- GaAlAs2 (Ima2): PET-MAD-S 1.6 (machine-learned potential) energy relative to the ordered R3m structure 0.277 meV atom⁻¹
- B2NP (P-4m2, #115), Pm order with 67% unlike pairs: GGA-PBE energy relative to the ordered R3m structure -25.66 meV atom⁻¹
- MgCaOS (Cm, #8): GGA-PBEsol (remark: doubtful: the cells may differ in a second way, such as a distortion that only some of them made, so their differences needn't come from the stated change) energy relative to the ordered R3m structure -11.61 meV atom⁻¹
- In2PAs (F-43m): LAK (remark: doubtful: it includes the strain energy of another functional's geometry) energy relative to the ordered R3m structure 0.642 meV atom⁻¹
- In2ScYN4 (R-3m, #166), R-3m order with 0% unlike pairs: LDA (remark: doubtful: it includes the strain energy of another functional's geometry) energy relative to the ordered R3m structure 1.692 meV atom⁻¹
- Al2CO (P-4m2): r²SCAN (remark: doubtful: it includes the strain energy of another functional's geometry) energy relative to the ordered R3m structure -183.4 meV atom⁻¹
- In3Sc4N7 (R-3m, #166), R-3m order with 14% unlike pairs: PW91 (remark: doubtful: it includes the strain energy of another functional's geometry) energy relative to the ordered R3m structure -8.072 meV atom⁻¹
- Sc4Y3N7 (R-3m, #166), R-3m order with 29% unlike pairs: r²SCAN energy relative to the ordered R3m structure -0.142 meV atom⁻¹
- Al2NP (P-4m2), Pm order with 67% unlike pairs: GGA-PBEsol energy relative to the ordered R3m structure -63.76 meV atom⁻¹
- Al2SbP (P-4m2, #115), Pm order with 67% unlike pairs: PBEsol+D3(BJ) (remark: doubtful: it includes the strain energy of another functional's geometry) energy relative to the ordered R3m structure -16.15 meV atom⁻¹
- TaSSe (P21/m): MACE-MPA-0 (machine-learned potential) (remark: doubtful: it includes the strain energy of another functional's geometry) energy relative to the ordered R3m structure -13.01 meV atom⁻¹